Computed values

When CuPtTi [P4/nmm, No. 129] is calculated with PBEsol, the lowest Γ-point phonon frequency excluding acoustic modes (imaginary reported as negative) is 95.41 1/cm.
When InAl3Ga2N6 [Cm] (+3% biaxial strain in the (001) plane) is calculated with r2SCAN, the lowest Γ-point phonon frequency excluding acoustic modes (imaginary reported as negative) is 145.2 1/cm, the average high-frequency dielectric constant is 5.171 and the direction-averaged n(0) is 2.274.
When ω-niobium metal [P6/mmm, No. 191] (-1.5% uniaxial strain along [1-100]) is calculated with r2SCAN, the lowest Γ-point phonon frequency excluding acoustic modes (imaginary reported as negative) is -165.3 1/cm.
When SnGaV4C2 [P-6m2, No. 187] is calculated with PET-OMat-S (machine-learned potential), the lowest Γ-point phonon frequency excluding acoustic modes (imaginary reported as negative) is 85.12 1/cm.
We ran r2SCAN on Ag2CaSiTe4 [I-42m] and found that its lowest Γ-point phonon frequency excluding acoustic modes (imaginary reported as negative) is 14.30 1/cm.
We ran PBEsol on HfAg2Cs2Se3S [P1, No. 1] and found that its lowest Γ-point phonon frequency excluding acoustic modes (imaginary reported as negative) is 30.64 1/cm, its average high-frequency dielectric constant is 5.243 and its direction-averaged n(0) is 2.290.
We ran MACE-MPA-0 (machine-learned potential) on AuPdCuZr [Pmmm, No. 47] (remark: doubtful: it relaxed to a cell whose proportions differ from the given one's by over 8%) and found that its lowest Γ-point phonon frequency excluding acoustic modes (imaginary reported as negative) is 62.92 1/cm.
When rock salt zirconium mononitride (+2.25% shear strain between [001] and [110]) is calculated with PBEsol, the lowest Γ-point phonon frequency excluding acoustic modes (imaginary reported as negative) is 497.7 1/cm.
When Cd3ZnTe4 [Pmm2] is calculated with r2SCAN, the lowest Γ-point phonon frequency excluding acoustic modes (imaginary reported as negative) is 33.48 1/cm.
When TiTa5CN5 [P3m1, No. 156] is calculated with PBEsol, the lowest Γ-point phonon frequency excluding acoustic modes (imaginary reported as negative) is 64.68 1/cm, the 300 K lattice-scattering resistivity in the basal plane is 16.96 μΩ cm, the phonon resistivity ρph parallel to c at room temperature is 203.5 μΩ cm, the electron-phonon coupling constant λ is 0.296 and the electronic MFP λe (T = 300 K) is 7.660 nm.
We ran PBEsol on NiZrHfS4 [Cm, No. 8] and found that its lowest Γ-point phonon frequency excluding acoustic modes (imaginary reported as negative) is 99.62 1/cm.
When In2GaBBi2Sb2 [Pmm2, No. 25] is calculated with PET-OMAD-S (machine-learned potential), the lowest Γ-point phonon frequency excluding acoustic modes (imaginary reported as negative) is 30.78 1/cm.